{"compound": "bare alpha-Al2O3 (0001)", "system": "surface Al atom (bonded to 3 O, and to I of the adsorbate; 0.8 Å above the adsorbate-free surface's top heavy atom; one of 3 alike) beside reacted SiI4 (split into I3Si (on Al and O) and I (on Al)), coverage = 0.73/nm2", "method": "PBEsol ΔSCF on r2SCAN+rVV10 geometries", "remark": "its lab check passed, but had no case like this; other products may be lower", "core-level Al 2p3/2 binding-energy shift (relative to the substrate's own line) [eV]": 0.22}